{"compound": "bare Pt(111)", "system": "surface Pt atom (bonded to 9 Pt, and to C of the adsorbate; 0.1 Å above the adsorbate-free surface's top heavy atom; one of 5 alike) beside the adsorbed product of the step Co(C5H5)(CO)* → Co(C5H5)* + CO* (earlier: CoCp(CO)2 dissociates at its bond to CO), coverage 0.94 per nm²", "method": "PBEsol ΔSCF on r2SCAN+rVV10 geometries", "remark": "its lab check passed, but had no case like this; the program warned about the relaxation's electronic state; the product may have lower forms", "core-level Pt 4f7/2 binding energy (from the Fermi level, calibrated to one measured line) [eV]": 71.15, "core-level Pt 4f7/2 binding-energy shift (relative to the substrate's own line) [eV]": 0.09}